Calculated properties

formula	system	method	mean distance from P to 2 O neighbours (for the defect's P) [Å]	net spin moment [μB]
α-quartz germania	nearest-neighbor Y(Ge)–P(Ge) pair, C1 geometry, q = 0	r2SCAN meta-GGA	1.517	0